| Crystal | Space group | Functional | Remark | Energy of formation [eV/atom] |
|---|---|---|---|---|
| Cs₂RuI₆ | Fm3̄m, No. 225 | DFT (LDA) | doubtful: it includes the strain energy of another functional's geometry | -1.05 |
| Ge₃Pb₄C₅ | P3m1, No. 156 | OFR2 | doubtful: it includes the strain energy of another functional's geometry | 0.90 |
| W₂GaC | P6₃/mmc, No. 194 | DFT-HSE06 | - | 0.09 |
| KGaSiS₄ | I4̄, No. 82 | SevenNet-l3i5 (machine-learned potential) | - | -0.87 |
| LaMgGa4 | P6/mmm | PET-OMAD-S (machine-learned potential) | - | -0.44 |
| Lu8AsP3Sb4 | I4/mmm | PBEsol+SOC | - | -1.19 |
| TaMoCo₃Ni₃ | Amm2, No. 38 | optB88-vdW | doubtful: it includes the strain energy of another functional's geometry | -0.20 |
| TiZr₂Ru₄Ge₂Si₂ | Immm, No. 71 | DFT-r2SCAN | - | -0.71 |
| Zr₂Ag₂Mg₃Sn | Fmmm, No. 69 | vdW-DF-cx | doubtful: it includes the strain energy of another functional's geometry | -0.16 |
| TiMoRuCo3 | R3m | mBEEF | doubtful: it includes the strain energy of another functional's geometry | 0.00 |
| Mn2CuGa | P4/mmm | DFT (LDA) | - | 0.12 |
| Sc₈AsP₅Te₂ | Immm, No. 71 | DFT-HSE06 | - | -1.59 |
| RuAg₃Cu₄ | P2/m, No. 10 | SevenNet-0 (machine-learned potential) | - | 0.27 |
| LiInPb2O6 | P-31m | DFT-PBEsol | - | -1.19 |
| ScMnGe | P4/nmm | DFT-HSE06 | - | -0.65 |
| Co₂PtTiSi₂ | P4̄m2, No. 115 | PET-OMat-S (machine-learned potential) | - | -0.30 |
| GaAl₄N₂P₃ | I4̄m2, No. 119 | rev-vdW-DF2 | doubtful: it includes the strain energy of another functional's geometry | -0.71 |
| Sc2Zr3N4 | P-3m1 | vdW-DF3-opt1 | - | -1.91 |
| Au₂MnF₆ | C2/m, No. 12 | optB86b-vdW | doubtful: it includes the strain energy of another functional's geometry | -1.52 |
| Sr₂ZnAsSb | Cmc2₁, No. 36 | PBEsol+D3 | doubtful: it includes the strain energy of another functional's geometry | -0.92 |
| La₃Ni₂S₆ | I4/mmm, No. 139 | AM05 | doubtful: it includes the strain energy of another functional's geometry | -1.47 |
| ScBiO₂ | R3̄m, No. 166 | DFT-HSE06 | doubtful: it includes the strain energy of another functional's geometry | -2.47 |
| Hf3TiCu2 | Amm2 | DFT-HSE06 | doubtful: it includes the strain energy of another functional's geometry | -0.11 |
| Ni3Ga | I4/mmm | RPA@PBEsol | doubtful: it includes the strain energy of another functional's geometry | -0.29 |